model 2 of the GeO<sub>2</sub>/Ge(001) interface, Ge dangling bond (backed by three Ge) (charge 0; spin moment 1 μB; at the interface; nearest its centre are Ge at 0.0 Å, Ge at 2.5 Å and Ge at 2.5 Å) in a stack | PBEsol on HSE06 geometries (remark: atoms' shifts narrowly missed their lab check; one small model of the interface) | initial-state contribution to the defect-induced O 1s binding-energy shift ΔE<sub>B</sub> of an individual atom 3.7 Å from the defect center (algebraically lower of 2 distinct shifts at that distance): -0.11 eV | change in O 1s binding energy on introducing the defect (initial-state model, 2-atom average for the higher-valued of 2 kinds of site 3.7 Å from the defect centre): 0.01 eV | defect-induced Ge 2p BE shift in the initial-state approximation (one atom, 3.8 Å from the defect center): 0.05 eV | defect-induced O 1s BE shift in the initial-state approximation (one atom, 3.8 Å from the defect center): -0.01 eV | defect-induced Ge 2p BE shift in the initial-state approximation (one atom, 4.0 Å from the defect center): -0.02 eV | defect-induced Ge 2p core-level binding energy shift (initial-state approximation, mean of 3 atoms at 4.1 Å from the defect centre): -0.02 eV
amorphous HfO<sub>2</sub> film on amorphous InGaZn<sub>4</sub>O<sub>7</sub>, O vacancy with added 2 F (charge 0; 1.3 Å into the amorphous InGaZn4O7 from the interface; nearest its centre are F at 0.9 Å, F at 1.5 Å and Zn at 1.8 Å) in a stack | PBEsol on HSE06 geometries (remark: atoms' shifts narrowly missed their lab check; one small model of the interface) | initial-state contribution to the defect-induced O 1s binding-energy shift ΔE<sub>B</sub> of an individual atom 3.1 Å from the defect center (algebraically lower of 2 distinct shifts at that distance): 0.14 eV | defect-induced ΔE<sub>B</sub>(O 1s) (initial state, one atom 3.1 Å from the defect center, higher of 2 distinct values there): 0.23 eV | initial-state contribution to the defect-induced O 1s binding-energy shift ΔE<sub>B</sub> of an individual atom 3.2 Å from the defect center (algebraically lower of 2 distinct shifts at that distance): -0.32 eV | defect-induced ΔE<sub>B</sub>(O 1s) (initial state, one atom 3.2 Å from the defect center, higher of 2 distinct values there): 0.01 eV | defect-induced O 1s BE shift in the initial-state approximation (one atom, 3.3 Å from the defect center): 0.04 eV | defect-induced Zn 2p BE shift in the initial-state approximation (one atom, 3.5 Å from the defect center): -0.44 eV
model 3 of the SiO<sub>2</sub>/Si(001) interface, Si dangling bond (backed by three Si, a centre of the Pb family) with added NH2 (charge 0; 0.1 Å into the amorphous SiO2 from the interface; nearest its centre are N at 0.2 Å, H at 1.1 Å and H at 1.1 Å) in a stack | PBEsol on HSE06 geometries (remark: atoms' shifts narrowly missed their lab check; one small model of the interface) | defect-induced O 1s BE shift in the initial-state approximation (one atom, 3.4 Å from the defect center): 0.07 eV | defect-induced O 1s BE shift in the initial-state approximation (one atom, 3.5 Å from the defect center): 0.17 eV | defect-induced Si 2p BE shift in the initial-state approximation (one atom, 3.5 Å from the defect center): 0.06 eV | defect-induced O 1s BE shift in the initial-state approximation (one atom, 3.8 Å from the defect center): 0.04 eV | defect-induced Si 2p BE shift in the initial-state approximation (one atom, 3.9 Å from the defect center): 0.06 eV | defect-induced O 1s BE shift in the initial-state approximation (one atom, 3.9 Å from the defect center): -0.02 eV
amorphous Al2O3 on amorphous InGaZnO4, O vacancy (charge +2; 0.2 Å into the amorphous InGaZnO4 from the interface; nearest its centre are O at 1.7 Å, Al at 2.1 Å and Zn at 2.3 Å) in a stack | PBEsol on HSE06 geometries (remark: atoms' shifts narrowly missed their lab check; one small model of the interface; includes a wider rearrangement of the stack) | defect-induced O 1s BE shift in the initial-state approximation (one atom, 1.7 Å from the defect center): -0.57 eV | defect-induced Al 2p BE shift in the initial-state approximation (one atom, 2.1 Å from the defect center): -0.06 eV | defect-induced Zn 2p BE shift in the initial-state approximation (one atom, 2.3 Å from the defect center): 0.84 eV | defect-induced O 1s BE shift in the initial-state approximation (one atom, 2.5 Å from the defect center): 0.60 eV | defect-induced Al 2p BE shift in the initial-state approximation (one atom, 2.6 Å from the defect center): -0.01 eV | defect-induced Ga 2p BE shift in the initial-state approximation (one atom, 2.7 Å from the defect center): 0.81 eV
m-phase HfO<sub>2</sub>(001) on an amorphous SiO<sub>2</sub> layer, interstitial H (charge +1; 0.5 Å into the amorphous SiO2 from the interface; nearest its centre are H at 0.0 Å, O at 1.0 Å and O at 2.2 Å) in a stack | PBEsol on HSE06 geometries (remark: atoms' shifts narrowly missed their lab check; one small model of the interface) | defect-induced O 1s BE shift in the initial-state approximation (one atom, 3.4 Å from the defect center): 0.34 eV | defect-induced Hf 4f BE shift in the initial-state approximation (one atom, 3.4 Å from the defect center): 0.33 eV
amorphous Al2O3 on amorphous SiO2, interstitial H (charge +1; 0.1 Å into the amorphous Al2O3 from the interface; nearest its centre are H at 0.0 Å, O at 1.0 Å and O at 1.5 Å) in a stack | PBEsol on HSE06 geometries (remark: atoms' shifts narrowly missed their lab check; one small model of the interface; includes a wider rearrangement of the stack) | defect-induced O 1s BE shift in the initial-state approximation (one atom, 2.6 Å from the defect center): 0.33 eV | initial-state contribution to the defect-induced O 1s binding-energy shift ΔE<sub>B</sub> of an individual atom 2.8 Å from the defect center (algebraically lower of 2 distinct shifts at that distance): -0.18 eV | defect-induced ΔE<sub>B</sub>(O 1s) (initial state, one atom 2.8 Å from the defect center, higher of 2 distinct values there): 0.12 eV | defect-induced Al 2p BE shift in the initial-state approximation (one atom, 2.9 Å from the defect center): 0.62 eV | defect-induced O 1s BE shift in the initial-state approximation (one atom, 2.9 Å from the defect center): 0.09 eV | defect-induced O 1s BE shift in the initial-state approximation (one atom, 3.1 Å from the defect center): 0.73 eV
amorphous HfO2 on monolayer MoS2, interstitial H (charge +1; 5.4 Å into the amorphous HfO2 from the interface; nearest its centre are H at 0.0 Å, O at 1.0 Å and O at 1.7 Å) in a stack | PBEsol on HSE06+D3(BJ) geometries (remark: atoms' shifts narrowly missed their lab check; one small model of the interface) | defect-induced O 1s BE shift in the initial-state approximation (one atom, 1.0 Å from the defect center): 1.32 eV | defect-induced O 1s BE shift in the initial-state approximation (one atom, 1.7 Å from the defect center): 0.33 eV | defect-induced O 1s BE shift in the initial-state approximation (one atom, 2.4 Å from the defect center): 0.20 eV | defect-induced Hf 4f BE shift in the initial-state approximation (one atom, 2.6 Å from the defect center): 0.31 eV | defect-induced O 1s BE shift in the initial-state approximation (one atom, 2.6 Å from the defect center): 0.18 eV | defect-induced Hf 4f BE shift in the initial-state approximation (one atom, 2.7 Å from the defect center): 0.18 eV
amorphous SiO<sub>2</sub> film on amorphous InGaZnO<sub>4</sub>, O vacancy with added Cl (charge +1; 3.3 Å into the amorphous InGaZnO4 from the interface; nearest its centre are Cl at 0.0 Å, Zn at 2.4 Å and Ga at 2.4 Å) in a stack | PBEsol on HSE06 geometries (remark: atoms' shifts narrowly missed their lab check; one small model of the interface; includes a wider rearrangement of the stack) | initial-state contribution to the defect-induced O 1s binding-energy shift ΔE<sub>B</sub> of an individual atom 3.1 Å from the defect center (algebraically lower of 2 distinct shifts at that distance): -0.23 eV | defect-induced ΔE<sub>B</sub>(O 1s) (initial state, one atom 3.1 Å from the defect center, higher of 2 distinct values there): 0.15 eV | defect-induced Zn 2p BE shift in the initial-state approximation (one atom, 3.2 Å from the defect center): 0.16 eV | defect-induced Ga 2p BE shift in the initial-state approximation (one atom, 3.2 Å from the defect center): 0.10 eV | defect-induced O 1s BE shift in the initial-state approximation (one atom, 3.2 Å from the defect center): 0.12 eV | initial-state contribution to the defect-induced O 1s binding-energy shift ΔE<sub>B</sub> of an individual atom 3.3 Å from the defect center (algebraically lower of 2 distinct shifts at that distance): 0.23 eV